DFT results

## CdInAlTe<sub>4</sub> (space group I-4)
DFT-HSE06 results
electron effective mass: 0.17 m_e

## CaCd<sub>2</sub>Al<sub>2</sub>Se<sub>6</sub> (space group P1)
MS1 results
electron effective mass: 0.26 m_e

## Mg2VO3 (space group C2/m)
DFT-HSE06 results
electron effective mass: 0.38 m_e

## NaCu3O2 (space group P2)
DFT-PBEsol results
electron effective mass: 1.71 m_e